## amorphous SiO2 slab bearing 4.1 OH per square nanometer of surface, band of the umbrella of CH3 bonded to N (one mode per cell) at the reacting site after the step O-H* + (O)2Hf(NEtMe)2* → (O)3Hf(NEtMe)* + HNEtMe (earlier: Hf(NEtMe)4 binds at O-H and loses NEtMe as HNEtMe, then the grafted group loses NEtMe as HNEtMe to another O-H), 1.5 nm² cell
DFT (PBEsol) results
remark: not checked against measurements; one small patch, and a learned potential made the glass; the product may have lower forms; rough, from few k-points
total in-plane IR intensity per cell (both components added): 0.5 km/mol

## Si(100)-p(2×2) (clean, buckled dimers), band of the Hf-Cl stretch of Cl bonded to Hf (mixed with the motion of the slab's own bonds; the lower in wavenumber of 2 such; 2 modes per cell) at the reacting site after the step HfCl4 → HfCl3* + Cl*, 1.2 nm² cell
DFT (PBEsol) results
remark: not checked against measurements; the product may have lower forms; less sure, as it couples to atoms that were held; rough, from few k-points
total in-plane IR intensity per cell (both components added): 160 km/mol

## hydroxylated α-Al2O3(0001), with 15.3 bridging OH per nm², band of the O-H stretch of OH bonded to two Al (the higher in wavenumber of 2 such; 2 modes per cell) at the reacting site before the step O-H* + HfBr4 → O-HfBr3* + HBr, 1.4 nm² cell
r²SCAN+rVV10 results
remark: not checked against measurements
absolute IR intensity A per cell (E-field perpendicular to the surface): 25 km/mol

## β-Si3N4(0001) covered with NH2 (6.0 nm⁻²) and NH (6.0 nm⁻²), band of the scissor of NH2 bonded to Hf and Si (3 modes per cell) at the reacting site after the step N-HfCl3* + N2H4 → N-HfCl2(NHNH2)* + HCl (earlier: HfCl4 binds at N-H and loses Cl as HCl), 1.5 nm² cell
rev-vdW-DF2 results
remark: not checked against measurements; the product may have lower forms
absolute IR intensity A per cell (E-field perpendicular to the surface): 35 km/mol

## amorphous InGaZnO4 slab bearing 6.9 OH per square nanometer of surface, band of the Si-O stretch of OH bonded to Si (mixed with the bend of OH bonded to Ga and In; bend of OH bonded to two Zn; one mode per cell) at the reacting site after the step O-SiH3* + H2O → O-SiH2(OH)* + H2 (earlier: SiH3(NiPr2) binds at O-H and loses NiPr2 as HNiPr2), 1.2 nm² cell
r²SCAN+rVV10 results
remark: not checked against measurements; one small patch, and a learned potential made the glass; the product may have lower forms
absolute IR intensity A per cell (E-field perpendicular to the surface): 4.7 km/mol

## Ru(0001) (clean), band of the torsion of CH3 bonded to C (the lower in wavenumber of 2 such; one mode per cell) at the reacting site after the step SiH3(NiPr2) → SiH3* + NiPr2*, 1.0 nm² cell
r²SCAN+rVV10 results
remark: not checked against measurements; the product may have lower forms
absolute IR intensity A per cell (E-field perpendicular to the surface): 0.4 km/mol

## (-111) facet of monoclinic HfO2 hydroxylated to 2.3 terminal and 2.3 bridging OH sites per nm², band of the torsion of OH bonded to Hf (mixed with the motion of the slab's own bonds; one mode per cell) at the reacting site before the step O-H* + SiH3(NSi2H6) → O-SiH3* + disilazane, 1.3 nm² cell
DFT (PBEsol) results
remark: not checked against measurements; less sure, as it couples to atoms that were held
absolute IR intensity A per cell (E-field perpendicular to the surface): 29 km/mol

## Mo(110) (clean), band of the rock of CH3 bonded to N (the 3rd highest in wavenumber of 4 such; one mode per cell) at the reacting site before the step NMe2* + H* → HNMe2 (earlier: HNMe2 dissociates at a bond to H), 1.1 nm² cell
DFT (PBEsol) results
remark: not checked against measurements
absolute IR intensity A per cell (E-field perpendicular to the surface): 0.0 km/mol